First-principles data

According to one-shot HSE06 on r²SCAN+rVV10 orbitals and geometries, a free-standing (011) film of 8 cation layers cut from polar orthorhombic (Pca21) HfO2 (polar axis c, at -3% biaxial strain, with 1 × (OH⁻ added on the positive face and H⁺ added on the negative face) per 35 Å² cell) (remark: not checked against measurements; it may have no barrier to the lower form; sensitive to the arrangement of H; only metastable; the k-mesh can miss a band edge) has an ionisation energy EI on the P+ side of 7.57 eV, an ionisation energy at the polarisation's negative face of 6.89 eV, an electron affinity χ of the positively poled surface of 2.02 eV, an electron affinity of the negative polar surface of 1.34 eV and a computed VBM–CBM gap (counting any surface states) of 5.5 eV.

According to HSE06 on r²SCAN+rVV10 geometries, a vacuum-separated Hf₀.₅Zr₀.₅O₂ (100) slab containing 6 cation planes and constructed from the non-centrosymmetric orthorhombic structure (space group Pca2_1) (polar axis c, Hf and Zr in alternate planes, with 1 H2O taken up on each face per 26 Å² cell) (remark: not checked against measurements; sensitive to the arrangement of H; the k-mesh can miss a band edge) has an ionisation energy EI on the P+ side of 7.66 eV, an ionisation energy at the polarisation's negative face of 7.87 eV, an electron affinity χ of the positively poled surface of 2.13 eV, an electron affinity of the negative polar surface of 2.34 eV and a computed VBM–CBM gap (counting any surface states) of 5.5 eV.

According to one-shot HSE06 on r²SCAN+rVV10 orbitals and geometries, an unsupported 8-cation-layer ZrO₂ (112) slab cleaved from the tetragonal P42/nmc phase (indexed on a 3.6 × 3.6 × 5.2 Å cell, with 3 H2O taken up on each face per 37 Å² cell) (remark: not checked against measurements; it may have no barrier to the lower form; some molecules are loosely bound and turn easily; sensitive to the arrangement of H; only metastable; the k-mesh can miss a band edge) has a two-surface average ionization energy (IE) of 8.02 eV, an electron affinity E_vac − EC (avg. of both sides) of 1.98 eV and a computed VBM–CBM gap (counting any surface states) of 6.0 eV.